Computed values

When LaTaO4 (lanthanum tantalate) in Cmc21 is calculated with r²SCAN+rVV10, the net moment is 0.00 μB per atom.

We ran rev-vdW-DF2 on RuBi4I2 (ruthenium bismuth iodide) in I4/m and found that its net moment is 0.00 μB per atom.

We ran r²SCAN+D4 on Se in P-3m1 and found that its net moment is 0.00 μB per atom.

When DyPd2Sn in Fm-3m is calculated with r2SCAN meta-GGA (remark: 4f moments left out), the net moment is 0.00 μB per atom.

When Ru2B3 (ruthenium boride) in P63/mmc is calculated with r2SCAN meta-GGA, the net moment is 0.00 μB per atom.

We ran r²SCAN+rVV10 on HfZr2N4 in R-3m and found that its net moment is 0.00 μB per atom.

When rock-salt lanthanum arsenide in Fm-3m is calculated with r2SCAN meta-GGA, the net moment is 0.00 μB per atom.

We ran r2SCAN meta-GGA on BPO4 (boron phosphate) in P2/c and found that its net moment is 0.00 μB per atom.

When ScNbBeSi (scandium niobium beryllium silicide) in Amm2 is calculated with r2SCAN meta-GGA, the net moment is 0.00 μB per atom.

We ran r²SCAN+rVV10 on Na2SrHgSb2 (sodium strontium mercury antimonide) in Pmn21 and found that its net moment is 0.00 μB per atom.

When CaScMg6B4 in P3m1 is calculated with r2SCAN meta-GGA, the net moment is 0.00 μB per atom.

We ran r2SCAN meta-GGA on intermetallic YCdGa in P-6m2 (remark: the magnetic order is undecided) and found that its net moment is 0.04 μB per atom.